Calculated properties

IrCd$_2$ (Fm$\bar{3}$m, No. 225) was studied in r2SCAN meta-GGA (remark: without LO-TO splitting), where its highest zone-center phonon equals 144 cm-1.

Within r2SCAN meta-GGA, RbK2ReO4 (I-4) (-1.6% biaxial strain in the (001) plane) (remark: without LO-TO splitting) is found to have a highest zone-center phonon of 870 cm-1.